Formula; System; Theory; Remark; Result
bare C54-phase TiSi₂(001); "reaction [C2H5O]* + Hf(NMe2)4 → NMe2* + [C2H5O]Hf(NMe2)3 (Hf(NMe2)4 = tetrakis(dimethylamido)hafnium) at a full inhibitor layer of ethanol (bound by EtOH → C2H5O* + H*; 5.1 per nm²), 1.57 nm² slab cell, gas phase at 10 Pa"; transition-state theory on optB88-vdW//r2SCAN+rVV10; "not checked against measurements; a surface atom is drawn up, over an unknown barrier; from a constrained structure, not a true saddle; includes a rearrangement of the surface; the slab has a lower form; the top may be a constrained point on the way into the layer; with estimated vibrations"; "log10 of the net rate per site in s⁻¹, ignoring competing reactions (150 °C) -8.1; log10 of the net rate per site in s⁻¹, ignoring competing reactions (250 °C) -7.9; log10 of the net rate per site in s⁻¹, ignoring competing reactions (350 °C) -7.8"
bare Cu(111); "reaction Ru(PhEt)(Et-chd) → Ru(PhEt)* + Et-chd* (Ru(PhEt)(Et-chd) = (1-ethyl-1,4-cyclohexadiene)(ethylbenzene)ruthenium) at a full inhibitor layer of acetylacetone (enol) (bound by Hacac → C5H7O2* + ½ H2; 2.7 per nm²), less one molecule per cell,, 1.48 nm² cell, gas at 10 Pa"; transition-state theory on optB88-vdW//r2SCAN+rVV10; "not checked against measurements; a by-product's leaving isn't counted; a spectator ligand has slipped on or left its metal; from a constrained structure, not a true saddle; the inhibitors move aside, over an unknown barrier; the product can fall back, so it assumes a further step that takes 1 s; the top may be a constrained point on the way into the layer; with estimated vibrations"; "log10 of the net rate per site in s⁻¹, ignoring competing reactions (150 °C) -12.1; log10 of the net rate per site in s⁻¹, ignoring competing reactions (250 °C) -11.9; log10 of the net rate per site in s⁻¹, ignoring competing reactions (350 °C) -11.9"
a-Si₃N₄ surface bearing 4.3 NH₂ groups and 4.3 NH groups per nm²; "reaction [C2H4S2]H* + Hf(NMe2)4 → [C2H4S2]Hf(NMe2)3* + HNMe2 (Hf(NMe2)4 = tetrakis(dimethylamido)hafnium) at a full inhibitor layer of 1,2-ethanedithiol (bound by ethanedithiol + NH2* → C2H5S2* + NH3; 3.4 per nm²), 1.16 nm² slab cell, gas phase at 10 Pa"; transition-state theory on optB88-vdW//r2SCAN+rVV10; "not checked against measurements; its edge-sharing tetrahedra may be unusually reactive; one patch of a glass that a learned potential made; the reference layer relaxed to a lower form; the slab has a lower form; the top may be a constrained point on the way into the layer; with estimated vibrations"; "log10 of the net rate per site in s⁻¹, ignoring competing reactions (150 °C) 4.1; log10 of the net rate per site in s⁻¹, ignoring competing reactions (250 °C) 4.0; log10 of the net rate per site in s⁻¹, ignoring competing reactions (350 °C) 3.3"
non-crystalline HfO₂ with 6.7 surface OH groups per square nanometer; "reaction O-H* + HfCp(OMe)3 → O-Hf(OMe)3* + CpH (HfCp(OMe)3 = (cyclopentadienyl)trimethoxohafnium) at a full inhibitor layer of (dimethylamino)trimethylsilane (bound by SiMe3(NMe2) + H* → SiC3H9* + C2H7N; 2.5 per nm²), less one molecule per cell,, 1.19 nm² slab cell, gas phase at 10 Pa"; transition-state theory on optB88-vdW//r2SCAN+rVV10; "not checked against measurements; one patch of a glass that a learned potential made; with estimated vibrations"; "log10 of the net rate per site in s⁻¹, ignoring competing reactions (150 °C) 1.9; log10 of the net rate per site in s⁻¹, ignoring competing reactions (250 °C) 0.4; log10 of the net rate per site in s⁻¹, ignoring competing reactions (350 °C) -0.8"
bare W₂N(001) isostructural with tetragonal β-Mo₂N; reaction MoCl5 → MoCl4* + Cl*, 1.46 nm² slab cell, gas phase at 10 Pa; transition-state theory on rev-vdW-DF2//r2SCAN+rVV10; "this method missed its lab check on sticking probabilities; its electronic state is in doubt; no saddle was found; the product can fall back, so it assumes a further step that takes 1 s; the slab has a lower form"; "log10 of the net rate per site in s⁻¹, ignoring competing reactions (150 °C) -1.5; log10 of the net rate per site in s⁻¹, ignoring competing reactions (250 °C) -1.1; log10 of the net rate per site in s⁻¹, ignoring competing reactions (350 °C) -0.8; log10 of the net rate per site in s⁻¹, ignoring competing reactions (450 °C) -0.6"
model of the native oxide film on cobalt, wurtzite CoO(0001) with bridging OH at a surface density of 5.7 nm⁻²; "reaction C6H11O* + H2O → C6H12O + OH* at a full inhibitor layer of 3-hexyne (bound by hexyne + H* → C6H11*; 2.8 per nm²), 1.40 nm² slab cell, gas phase at 10 Pa"; transition-state theory on HSE06-D3(BJ)//r2SCAN+rVV10; "r2SCAN+rVV10 missed its lab check on layers' densities and losses; a higher saddle may lie on the way; includes a rearrangement of the surface; the top comes before the co-reactant splits"; "log10 of the net rate per site in s⁻¹, ignoring competing reactions (150 °C) -6.1; log10 of the net rate per site in s⁻¹, ignoring competing reactions (250 °C) -4.8; log10 of the net rate per site in s⁻¹, ignoring competing reactions (350 °C) -3.9; log10 of the net rate per site in s⁻¹, ignoring competing reactions (450 °C) -3.2"
bare Ru(0001) surface; "reaction [C8H18O3P]H* + Ru(EtCp)2 → [C8H18O3P]Ru(EtCp)* + EtCpH (Ru(EtCp)2 = bis(ethylcyclopentadienyl)ruthenium) at a full inhibitor layer of octylphosphonic acid (bound by OctPO3H2 → PC8H18O3* + ½ H2; 5.7 per nm²), 1.57 nm² slab cell, gas phase at 10 Pa"; transition-state theory on optB88-vdW//r2SCAN+rVV10; "not checked against measurements; a lower path may exist; an inhibitor lifts off the surface, over an unknown barrier; from a constrained structure, not a true saddle; the final products' energy is unknown; with estimated vibrations"; "log10 of the net rate per site in s⁻¹, ignoring competing reactions (150 °C) -133.7; log10 of the net rate per site in s⁻¹, ignoring competing reactions (250 °C) -108.4; log10 of the net rate per site in s⁻¹, ignoring competing reactions (350 °C) -91.2"
GaN(0001), with OH on three in four of the top Ga atoms and H2O on the rest; reaction MoF6 → MoF5* + F*, 1.05 nm² cell, gas at 10 Pa; transition-state theory on HSE06-D3(BJ)//r2SCAN+rVV10; "r2SCAN+rVV10 missed its lab check on sticking probabilities; includes a surface proton's move; other bonds change too; the polar slab has an unscreened field; the product can fall back, so it assumes a further step that takes 1 s; the saddle may be that of another motion; the slab has a lower form; with estimated vibrations"; "log10 of the net rate per site in s⁻¹, ignoring competing reactions (150 °C) -2.7; log10 of the net rate per site in s⁻¹, ignoring competing reactions (250 °C) 0.4; log10 of the net rate per site in s⁻¹, ignoring competing reactions (350 °C) 0.8; log10 of the net rate per site in s⁻¹, ignoring competing reactions (450 °C) -0.9"
bare W(110) surface; "reaction MoOF4 → MoF4* + O* at a full inhibitor layer of butanethiol (bound by BuSH → C4H9S* + ½ H2; 6.1 per nm²), 1.48 nm² slab cell, gas phase at 10 Pa"; transition-state theory on rev-vdW-DF2//r2SCAN+rVV10; "not checked against measurements; from a constrained structure, not a true saddle; the adsorbed precursor is ionized, so this holds only at about one per cell; the inhibitors move aside, over an unknown barrier; the top may be a constrained point on the way into the layer; with estimated vibrations"; "log10 of the net rate per site in s⁻¹, ignoring competing reactions (250 °C) -11.1; log10 of the net rate per site in s⁻¹, ignoring competing reactions (400 °C) -8.6; log10 of the net rate per site in s⁻¹, ignoring competing reactions (550 °C) -7.0"
bare TiN(100) slab; "reaction [C4H9S]* + GaCl3 → Cl* + [C4H9S]GaCl2 at a full inhibitor layer of butanethiol (bound by BuSH → C4H9S* + ½ H2; 5.6 per nm²), less one molecule per cell,, 1.78 nm² slab cell, gas phase at 10 Pa"; transition-state theory on optB88-vdW//r2SCAN+rVV10; "not checked against measurements; from a constrained structure, not a true saddle; in the adsorbed product the ligand only bridges to the surface; the reference layer relaxed to a lower form; the top may be a constrained point on the way into the layer; with estimated vibrations"; "log10 of the net rate per site in s⁻¹, ignoring competing reactions (150 °C) -0.9; log10 of the net rate per site in s⁻¹, ignoring competing reactions (250 °C) -0.8; log10 of the net rate per site in s⁻¹, ignoring competing reactions (350 °C) -0.7"
bare Rh(111) surface; "reaction MoO2Cl2 → MoOCl2* + O* at a full inhibitor layer of (dimethylamino)trimethylsilane (bound by SiMe3(NMe2) → SiC5H14N* + ½ H2; 2.0 per nm²), 0.99 nm² slab cell, gas phase at 10 Pa"; transition-state theory on r2SCAN+rVV10; "not checked against measurements; r2SCAN+rVV10's magnetism here may be an artefact; the inhibitors move aside, over an unknown barrier; the product can fall back, so it assumes a further step that takes 1 s; with estimated vibrations"; "log10 of the net rate per site in s⁻¹, ignoring competing reactions (250 °C) -5.1; log10 of the net rate per site in s⁻¹, ignoring competing reactions (400 °C) -3.9; log10 of the net rate per site in s⁻¹, ignoring competing reactions (550 °C) -4.0"
non-crystalline SiO₂ with 4.1 surface OH groups per square nanometer; "reaction [C8H18O3P]* + Ru(tmm)(CO)3 → [C8H18O3P]Ru(tmm)(CO)2* + CO (Ru(tmm)(CO)3 = tricarbonyl(trimethylenemethane)ruthenium) at a full inhibitor layer of octylphosphonic acid (bound by OctPO3H2 + OH* → PC8H18O3* + H2O; 4.1 per nm²), 1.45 nm² slab cell, gas phase at 10 Pa"; transition-state theory on ωB97M-V//r2SCAN+rVV10; "not checked against measurements; from a constrained structure, not a true saddle; one patch of a glass that a learned potential made; the final products' energy is unknown; the slab has a lower form; with estimated vibrations"; "log10 of the net rate per site in s⁻¹, ignoring competing reactions (150 °C) -47.0; log10 of the net rate per site in s⁻¹, ignoring competing reactions (250 °C) -38.3; log10 of the net rate per site in s⁻¹, ignoring competing reactions (350 °C) -32.4"
non-crystalline Al₂O₃ with 7.2 surface OH groups per square nanometer; "reaction O-H* + HfCl4 → O-HfCl3* + HCl at a full inhibitor layer of bis(dimethylamino)dimethylsilane (bound by SiMe2(NMe2)2 + H* → SiC4H12N* + C2H7N; 1.8 per nm²), 1.11 nm² slab cell, gas phase at 10 Pa"; transition-state theory on ωB97M-V//r2SCAN+rVV10; "not checked against measurements; a lower path may exist; from a constrained structure, not a true saddle; one patch of a glass that a learned potential made; the separated products may be too high; the slab has a lower form; the top may be a constrained point on the way into the layer; with estimated vibrations"; "log10 of the net rate per site in s⁻¹, ignoring competing reactions (150 °C) -4.6; log10 of the net rate per site in s⁻¹, ignoring competing reactions (250 °C) -1.3; log10 of the net rate per site in s⁻¹, ignoring competing reactions (350 °C) 0.8"
bare NiAl(110) slab; "reaction Hf(NMe2)4 → C8H23HfN4* + H* (by C-H scission; Hf(NMe2)4 = tetrakis(dimethylamido)hafnium) at a full inhibitor layer of butanethiol (bound by BuSH → C4H9S* + ½ H2; 6.5 per nm²), 0.92 nm² slab cell, gas phase at 10 Pa"; transition-state theory on optB88-vdW//r2SCAN+rVV10; "not checked against measurements; a surface atom is drawn up, over an unknown barrier; crowded by its periodic images; from a constrained structure, not a true saddle; the final products' energy is unknown; the inhibitors move aside, over an unknown barrier; with estimated vibrations"; "log10 of the net rate per site in s⁻¹, ignoring competing reactions (150 °C) -77.1; log10 of the net rate per site in s⁻¹, ignoring competing reactions (250 °C) -63.7; log10 of the net rate per site in s⁻¹, ignoring competing reactions (350 °C) -54.5"
bare Ir(111) surface; "reaction MoCl5 → MoCl4* + Cl* at a full inhibitor layer of aniline (bound by aniline → aniline*; 1.3 per nm²), less one molecule per cell,, 1.59 nm² slab cell, gas phase at 10 Pa"; transition-state theory on optB88-vdW//r2SCAN+rVV10; "not checked against measurements; the product can fall back, so it assumes a further step that takes 1 s; with estimated vibrations"; "log10 of the net rate per site in s⁻¹, ignoring competing reactions (250 °C) 0.5; log10 of the net rate per site in s⁻¹, ignoring competing reactions (400 °C) 0.6; log10 of the net rate per site in s⁻¹, ignoring competing reactions (550 °C) 0.6"
m-ZrO₂(1̄11) hydroxylated with 4.5 bridging OH nm⁻²; "reaction O-H* + Zr(NMe2)4 → O-Zr(NMe2)3* + HNMe2 (Zr(NMe2)4 = tetrakis(dimethylamido)zirconium) at a full inhibitor layer of butanethiol (bound by BuSH + OH* → C4H9S* + H2O; 3.0 per nm²), less one molecule per cell,, 1.33 nm² slab cell, gas phase at 10 Pa"; transition-state theory on optB88-vdW//r2SCAN+rVV10; "not checked against measurements; an unconfirmed saddle; other bonds change too; with estimated vibrations"; "log10 of the net rate per site in s⁻¹, ignoring competing reactions (150 °C) 4.2; log10 of the net rate per site in s⁻¹, ignoring competing reactions (250 °C) 3.1; log10 of the net rate per site in s⁻¹, ignoring competing reactions (350 °C) 1.3"
H/Si₀.₅Ge₀.₅(100)-(2×1) (two H per dimer, one on each atom); reaction Si-H* + Ru(EtCp)2 → Si-Ru(EtCp)* + EtCpH (Ru(EtCp)2 = bis(ethylcyclopentadienyl)ruthenium), 1.22 nm² slab cell, gas phase at 10 Pa; transition-state theory on rev-vdW-DF2//r2SCAN+rVV10; "this method missed its lab check on sticking probabilities; a lower path may exist; one random arrangement of the alloy; with estimated vibrations"; "log10 of the net rate per site in s⁻¹, ignoring competing reactions (150 °C) -20.4; log10 of the net rate per site in s⁻¹, ignoring competing reactions (250 °C) -15.6; log10 of the net rate per site in s⁻¹, ignoring competing reactions (350 °C) -12.3; log10 of the net rate per site in s⁻¹, ignoring competing reactions (450 °C) -10.0"
4H-SiC(0001) with 1 ML of H (one atop each surface Si); reaction Si-H* + MoCl5 → Si-MoCl4* + HCl, 0.98 nm² slab cell, gas phase at 10 Pa; transition-state theory on rev-vdW-DF2//r2SCAN+rVV10; "this method missed its lab check on sticking probabilities; from a constrained structure, not a true saddle; on the hexagonally stacked one of this polytype's two terraces; with estimated vibrations"; "log10 of the net rate per site in s⁻¹, ignoring competing reactions (150 °C) -21.7; log10 of the net rate per site in s⁻¹, ignoring competing reactions (250 °C) -17.7; log10 of the net rate per site in s⁻¹, ignoring competing reactions (350 °C) -15.0; log10 of the net rate per site in s⁻¹, ignoring competing reactions (450 °C) -13.0"
bare Mo(110) surface; "reaction Ta(NtBu)(NMe2)3 → Ta(NtBu)(NMe2)2* + NMe2* (Ta(NtBu)(NMe2)3 = (tert-butylimido)tris(dimethylamido)tantalum) at a full inhibitor layer of (dimethylamino)trimethylsilane (bound by SiMe3(NMe2) → SiC5H14N* + ½ H2; 2.0 per nm²), less one molecule per cell,, 1.54 nm² slab cell, gas phase at 10 Pa"; transition-state theory on optB88-vdW//r2SCAN+rVV10; "not checked against measurements; the product can fall back, so it assumes a further step that takes 1 s; with estimated vibrations"; "log10 of the net rate per site in s⁻¹, ignoring competing reactions (150 °C) -3.2; log10 of the net rate per site in s⁻¹, ignoring competing reactions (250 °C) -2.4; log10 of the net rate per site in s⁻¹, ignoring competing reactions (350 °C) -1.9"
distorted bare cubic TaN(100) surface; "reaction C4H12NSi* + NH3 → C4H14N2Si + H* at a full inhibitor layer of bis(dimethylamino)dimethylsilane (bound by SiMe2(NMe2)2 → SiC4H12N* + C2H6N*; 1.3 per nm²), 1.54 nm² slab cell, gas phase at 10 Pa"; transition-state theory on optB88-vdW//r2SCAN+rVV10; "r2SCAN+rVV10 missed its lab check on layers' densities and losses; a structure isn't fully relaxed; from a constrained structure, not a true saddle; its electronic state is in doubt; the ideal slab's distortion is peculiar to this cell; with estimated vibrations"; "log10 of the net rate per site in s⁻¹, ignoring competing reactions (150 °C) -18.9; log10 of the net rate per site in s⁻¹, ignoring competing reactions (250 °C) -14.7; log10 of the net rate per site in s⁻¹, ignoring competing reactions (350 °C) -11.8; log10 of the net rate per site in s⁻¹, ignoring competing reactions (450 °C) -9.7"